First-principles data

Within r2SCAN, the (1 1 -1) surface plane of ordered Zr0.5Ti0.5O2 (space group P2/c) (terminated by 2 O, with O beneath, from the bulk band edges) is found to have an ionisation energy of 7.68 eV.